* clinopyroxene ZnSiO<sub>3</sub>, Zn antisite on the Si site, at the chemical potential limit most favorable to the defect: r2SCAN with HSE06 band edges (remark: further charges may be stable) defect formation energy with E<sub>F</sub> halfway between the VBM and CBM 2.44 eV
* Sr<sub>2</sub>CaO<sub>3</sub> [P-3m1], vacant Ca site, at the chemical potential limit most favorable to the defect: r2SCAN with HSE06 band edges defect formation energy with E<sub>F</sub> halfway between the VBM and CBM 0.83 eV
* Rb<sub>2</sub>WO<sub>4</sub> [C2/m], O interstitial, at the chemical potential limit most favorable to the defect: r2SCAN with HSE06 band edges defect formation energy with E<sub>F</sub> halfway between the VBM and CBM 1.92 eV
* La3CuSiS7 [P63], La on Cu's site, in the growth that favours it most: r2SCAN with HSE06 band edges (remark: further charges may be stable) defect formation energy with E<sub>F</sub> halfway between the VBM and CBM 2.00 eV
* tetradymite (Bi<sub>2</sub>Te<sub>2</sub>S), Te interstitial, at the chemical potential limit most favorable to the defect: r2SCAN+rVV10 with HSE06 band edges (remark: further charges may be stable) defect formation energy with E<sub>F</sub> halfway between the VBM and CBM 1.81 eV
* double perovskite La<sub>2</sub>ZnPtO<sub>6</sub>, Pt antisite on the Zn site, at the chemical potential limit most favorable to the defect: r2SCAN with HSE06 band edges (remark: further charges may be stable) defect formation energy with E<sub>F</sub> halfway between the VBM and CBM 1.60 eV
* CdZnTe<sub>2</sub> [I-42d], Te antisite on the Zn site, at the chemical potential limit most favorable to the defect: r2SCAN+rVV10 with HSE06 band edges defect formation energy with E<sub>F</sub> halfway between the VBM and CBM 1.69 eV
* Bi2Se2S [R3m], F on S's site, in the growth that favours it most: r2SCAN+rVV10 with HSE06 band edges defect formation energy with E<sub>F</sub> halfway between the VBM and CBM 0.17 eV
* Cu<sub>6</sub>TaNbSe<sub>8</sub> [F-43m], vacant Se site, lattice site 16e (0.62, 0.62, 0.62), growth environment where the defect forms most readily: r2SCAN with HSE06 band edges defect formation energy with E<sub>F</sub> halfway between the VBM and CBM 3.13 eV
* Sr<sub>7</sub>Hf(BO<sub>3</sub>)<sub>6</sub> [R-3], F at the O position, 18f site at (0.01, 0.74, 0.8), most favorable growth conditions for the defect: r2SCAN with HSE06 band edges (remark: further charges may be stable) defect formation energy with E<sub>F</sub> halfway between the VBM and CBM 0.53 eV
* In<sub>2</sub>(CN<sub>2</sub>)<sub>3</sub> [R-3c], vacant In site, Δμ from equilibrium with the host's decomposition products: r2SCAN with HSE06 band edges defect formation energy with E<sub>F</sub> halfway between the VBM and CBM 5.43 eV
* Cu<sub>2</sub>MgO<sub>4</sub> [I4<sub>1</sub>/a], Mg antisite on the Cu site, Δμ from equilibrium with the host's decomposition products: r2SCAN with HSE06 band edges defect formation energy with E<sub>F</sub> halfway between the VBM and CBM 2.36 eV